Simulation summary

We ran PBEsol ΔSCF on r2SCAN+rVV10 geometries on a surface O atom (bonded to 3 Hf, and to Si of the adsorbate; 1.2 Å below the adsorbate-free surface's top heavy atom) beside intact adsorbed Si2H6 on hydroxylated monoclinic HfO2(-111), with 2.3 terminal OH and 2.3 bridging OH per nm² (coverage 0.76 per nm²) (remark: its lab check passed, but had no case like this) and found that its core-level O 1s binding energy (from the vacuum level of the adsorbate-free surface, calibrated to one measured line) is 536.11 eV and its core-level O 1s binding-energy shift (relative to the substrate's own line) is 0.77 eV.
We ran PBEsol ΔSCF on r2SCAN+rVV10 geometries on an O atom (in Cl3H2Hf2O3; bonded to 2 Hf) of the adsorbed product of the step Hf-O-H* + HfCl4 → Hf-O-HfCl3* + HCl (earlier: HfCl4 binds at O-H and loses Cl as HCl, then H2O replaces the grafted group's Cl with OH, releasing HCl (three times)) on hydroxylated α-cristobalite SiO2(101) (single silanols, 4.9 OH/nm²) (at a coverage of 0.61/nm²) (remark: its lab check passed, but had no case like this; the product may have lower forms) and found that its core-level O 1s binding energy (from the vacuum level of the adsorbate-free surface, calibrated to one measured line) is 536.52 eV and its core-level O 1s binding-energy shift (relative to the substrate's own line) is -1.43 eV.
When a surface O atom (bonded to 2 Al, and to Al of the adsorbate; accepting an H bond from O; level with the adsorbate-free surface's top heavy atom) beside the adsorbed product of the step O-H* + AlMe2(OiPr) → O-AlMe(OiPr)* + CH4 on hydroxylated α-Al2O3 (0001) facet with bridge-bonded OH at a surface concentration of 15.3/nm² (at a coverage of 0.73/nm²) is calculated with HSE06 ΔSCF on r2SCAN+rVV10 geometries (remark: its lab check passed, but had no case like this; the product may have lower forms), the core-level O 1s binding energy (from the vacuum level of the adsorbate-free surface, calibrated to one measured line) is 533.80 eV and the core-level O 1s binding-energy shift (relative to the substrate's own line) is -0.35 eV.
We ran HSE06 ΔSCF on r2SCAN+rVV10 geometries on a surface O atom (bonded to Zn and Ga, and to B of the adsorbate; 0.5 Å below the adsorbate-free surface's top heavy atom) beside intact adsorbed BF3 on amorphous InGaZnO4 with 6.9 OH per nm² (coverage 0.86 per nm²) (remark: its lab check passed, but had no case like this; one small patch, and a learned potential made the glass; the surface is metastable, as it has a lower form; partly dissociated, with a bond stretched by over 18%; a bond of the surface opens) and found that its core-level O 1s binding energy (from the vacuum level of the adsorbate-free surface, calibrated to one measured line) is 536.09 eV and its core-level O 1s binding-energy shift (relative to the substrate's own line) is 1.55 eV.